Simulation summary

formula; space group; case; method; remark; result
HgZn2SSe2; I-4m2; (100) surface, 8.0 Å film; N12-SX; -; calculated smallest direct gap 1.935 eV
FeCd4OSe4 (1 0 0); I-4; 4.5 Å film; LDA; -; "electronic DOS in a window of about ±0.2 eV centered on the Fermi energy 0.134 states/eV per atom; near-E_F spin polarization -29.14 %; maximum spin magnetic moment on a single atom 3.562 μB"
Ni3Ca2P4; P-4m2; -; PBEsol+DMFT; -; "max. long-lived d moment (PM state) 0.069 μB; largest instantaneous d-shell magnetic moment 0.983 μB"
AlCu6Co; R-3m; -; TASK; -; "electronic DOS in a window of about ±0.4 eV centered on the Fermi energy 0.364 states/eV per atom; near-E_F spin polarization -26.78 %; maximum spin magnetic moment on a single atom 2.009 μB"
WScN3 (0 1 0); P21/m; 5.2 Å film; HSE06; -; ionization energy 4.8 eV
LiO (0 0 1); Pnma; 9.2 Å film; HISS; doubtful: it includes the strain energy of another functional's geometry; surface energy γ 0.9 J/m2
CoBaGe; P4/nmm; -; HSEsol; -; "electronic DOS in a window of about ±0.2 eV centered on the Fermi energy 0.424 states/eV per atom; near-E_F spin polarization -42.44 %; maximum spin magnetic moment on a single atom 0.047 μB"
TaRuCu2; I4/mmm; (100) surface, 3.6 Å film; r2SCAN; -; "average nearest-neighbor distance 2.442 angstrom; z_max − z_min of the slab's atomic positions 1.694 angstrom; smallest interatomic separation 2.399 angstrom"
MnCs2Cl6; Fm-3m; neutral Mn interstitial (Mn(i)), 36-atom cell; PBEsol+DMFT; -; "max. long-lived d moment (PM state) 4.390 μB; largest instantaneous d-shell magnetic moment 4.469 μB"
ZnO (1 0 0); Pbca; 8.2 Å film; vdW-DF2; doubtful: it includes the strain energy of another functional's geometry; surface energy γ 0.7 J/m2
Mn2AgSnSe4; I-42m; neutral Mn vacancy, 32-atom cell; SOGGA11; -; "electronic DOS in a window of about ±0.4 eV centered on the Fermi energy 0.310 states/eV per atom; near-E_F spin polarization -8.52 %; total spin moment m_s of the cell 3.818 μB; maximum spin magnetic moment on a single atom 4.088 μB"
GaAgV2; P21/m; -; rev-vdW-DF2; -; electronic DOS in a window of about ±0.4 eV centered on the Fermi energy 0.779 states/eV per atom